Calculated properties

With DFT-r2SCAN, we obtain for V4CuNi3 (space group Fmm2) (-0.75% biaxial strain in the (001) plane) a calculated energy gap of 0.00 eV.
Calculations on Mg3Zn3S2Se4 (space group P3m1) with DFT-HSE06 yield a calculated energy gap of 2.85 eV.
With DFT-PBEsol, we obtain for CaFePtSi2 (space group I-4m2) a calculated energy gap of 0.00 eV.
With DFT-HSE06, we obtain for AuSbAs (space group P2_13) (at a pressure of 2 GPa) a calculated energy gap of 0.00 eV.